Calculated properties

| compound | functional | shortest adsorbate-to-substrate N–Mo bond distance [Å] | adsorbate N–H bond length [Å] |
|---|---|---|---|
| NH/Mo(321) adsorption system | rev-vdW-DF2 | 2.06 | 1.03 |